DFT results

## Ti5Mo3 [P4/mmm], (110) surface, slab thickness = 9.0 Å
r2SCAN meta-GGA results
density of states N(E) averaged over approximately EF ± 0.2 eV: 1.337 states/eV per atom

## Be12Nb17V [P4/m]
r2SCAN meta-GGA results
unit-cell parameter a: 6.476 angstrom
c lattice constant: 10.08 angstrom

## PbCd2Hg2Se5 [P1], neutral Cd vacancy (site 1 of 2), 30-atom cell, from the pure elements
DFT-LDA results
remark: doubtful: it includes the strain energy of another functional's geometry
defect formation enthalpy ΔHf: 2.64 eV

## Ag2Al2Se3Te [C2]
DD-r²SCANH results
theoretical widest gap in the density of states around EF: 2.419 eV
theoretical ε(lowest unoccupied) − ε(highest occupied): 2.419 eV